Simulation summary

Sn2SiGe3 (Cm) | GGA-PBEsol | shortest distance between two atoms other than H: 2.410 Å
monoclinic GeSi2 (C2/m) | GGA-PBEsol | shortest distance between two atoms other than H: 2.350 Å
monoclinic SnSi3 (C2/m) | r²SCAN | shortest distance between two atoms other than H: 2.350 Å
monoclinic Ge3Sn (P21/m) | GGA-PBEsol | shortest distance between two atoms other than H: 2.479 Å